Computed values

## CaP5 (P2_1/m, monoclinic)
r2SCAN meta-GGA results
states at the Fermi level per eV per atom of its element (Ca 3d): 0.12
states at the Fermi level per eV per atom of its element (P 3p): 0.28

## Cu2Co3La (P6/mmm, hexagonal)
r2SCAN meta-GGA results
states at the Fermi level per eV per atom of its element (La 5d): 0.41
states at the Fermi level per eV per atom of its element (La 4f): 0.047
states at the Fermi level per eV per atom of its element (Co 3d): 0.33
states at the Fermi level per eV per atom of its element (Cu 3d): 0.045

## Au5Sb (P4/mmm, tetragonal)
r2SCAN meta-GGA results
states at the Fermi level per eV per atom of its element (Au 5d): 0.072
states at the Fermi level per eV per atom of its element (Sb 5s): 0.035
states at the Fermi level per eV per atom of its element (Sb 5p): 0.41

## Al4RhLa (Pmma, orthorhombic)
r2SCAN meta-GGA results
states at the Fermi level per eV per atom of its element (La 5d): 0.53
states at the Fermi level per eV per atom of its element (La 4f): 0.056
states at the Fermi level per eV per atom of its element (Rh 4d): 0.15
states at the Fermi level per eV per atom of its element (Al 3p): 0.10